Calculations on the reaction GeCl4(g) + H* → GeCl3* + HCl(g) (exchange with a surface group; the two bonds swap partners) at a surface Si atom on Si(001) surface with a 2×1 surface unit cell and H termination (2.36 nm² supercell) with r2SCAN+rVV10 (remark: not checked against measurements) yield a reactant adsorption energy (negative if bound) of -0.32 eV, an E(separated products) − E(separated reactants) of -0.25 eV, an E(adsorbed products) − E(separated reactants), before desorption of -0.42 eV and a desorption energy of the gas-phase product of 0.17 eV. Calculations on the reaction O-H* + SiMe3(OMe) → O-SiMe2(OMe)* + CH4 (first ligand exchange) on α-cristobalite SiO2(101) with 4.9 single silanols per nm² (1.63 nm² cell) with RPBE//r2SCAN+rVV10 (remark: not checked against measurements) yield a reactant adsorption energy (negative if bound) of 0.01 eV, an E(separated products) − E(separated reactants) of -1.27 eV, an E(adsorbed products) − E(separated reactants), before desorption of -1.08 eV and a desorption energy of the gas-phase product of -0.18 eV.